Sc2Pd9Ga (P4/mmm) / r2SCAN meta-GGA / formation enthalpy: -0.7 eV/atom
SrGe2Te3 (Immm) / DFT-LDA / atomic volume: 29 Å³ per atom
TiVSn2S8 (P-3m1), -3.6% biaxial strain parallel to (0001) / PBEsol+SOC / net spin moment: 0.1 μB per atom
NbTiMoS6 (P3m1), +2% (0001) biaxial strain, out-of-plane dimension fixed / optB86b-vdW (remark: doubtful: the average over energy may be far from the value at the Fermi level itself, and can even change the other way) / density of electronic states g(E) within roughly 0.2 eV on either side of the Fermi level: 0.527 states/eV per atom
Hg4Zn4Se7Te (P3m1) / GGA-PBEsol / atomic volume: 26 Å³ per atom
chalcopyrite AgInSe2 (I-42d), +0.5% biaxial strain in the (110) plane / OFR2 / E(ε) − E(0): 0.221 meV atom⁻¹ / avg. in-plane stress (+ = tension): 0.356 GPa
Sc3GaO (Pmmm) / r2SCAN meta-GGA / density of electronic states g(E) within roughly 0.2 eV on either side of the Fermi level: 0.502 states/eV per atom / E − E(Pm-3m): 93.95 meV atom⁻¹
ZrTaCSn (P3m1), P3m1 atomic arrangement with 17% mixed pairs / r2SCAN meta-GGA / atomic volume: 17 Å³ per atom
Y3TaCo8 (R3m) / GGA-PBEsol / density of electronic states g(E) within roughly 0.4 eV on either side of the Fermi level: 1.265 states/eV per atom / spin polarization P close to the Fermi level: -36.39 % / highest spin magnetic moment among all atomic sites: 0.858 μ_B
Pt4Zn3Al (I4/mmm) / HSE06 hybrid DFT / computed electronic band gap: 0.0 eV
Cs2N3I (P4/mbm) / GGA-PBEsol / computed electronic band gap: 4.1 eV
Sr6AsP2At3 (C2/m), uniaxially strained by +2% along [100] / r2SCANh / computed electronic band gap: 2.4 eV